DFT results

Task: estimate the r2SCAN result for monoclinic Zn₄Ba₂SiGe₃O₁₄ [Pm, #6].
Answer: electron band mass 0.39 mₑ

Task: estimate the r2SCAN result for the (11-20) surface of ZrNb2MoN4 [P3m1] (7.5 Å film).
Answer: density of states N(E) averaged over approximately E_F ± 0.2 eV 0.405 states/eV per atom

Q: What does r2SCAN give for Ca-site Zr (8-fold site) in triclinic Zn₃RhCa₃ [P1̄, #2] (1 in 12) (remark: doubtful: it includes the strain energy of another functional's geometry)?
A: The substitutional energy is 0.16 eV.

Task: estimate the optPBE-vdW result for Au-site Ag (next to 2 In and 4 Sn) in monoclinic Sn₅InAu₄ [C2/m, #12] (1 in 20).
Answer: density of states N(E) averaged over approximately E_F ± 0.4 eV 0.398 states/eV per atom

Task: estimate the r2SCAN result for a (001)-oriented film of TiSc₄Sb₅ (about 14 Å thick ({100} on the underlying cubic axes), with Zr for the outermost Sc).
Answer: density of states N(E) averaged over approximately E_F ± 0.2 eV 0.647 states/eV per atom

Q: What does BEEF-vdW give for Si11C [P-4m2]?
A: The density of states N(E) averaged over approximately E_F ± 0.4 eV is 0.050 states/eV per atom.

Task: estimate the optB88-vdW result for neutral antisite Pt on the Pd sublattice in monoclinic PdPtS₄ [P2₁/c, #14] (24-atom cell, from the pure elements) (remark: doubtful: it includes the strain energy of another functional's geometry).
Answer: ΔE_f -0.04 eV

Q: What does PBEsol give for MoPt3Ni3 [P63/m]?
A: The density of states N(E) averaged over approximately E_F ± 0.4 eV is 0.997 states/eV per atom.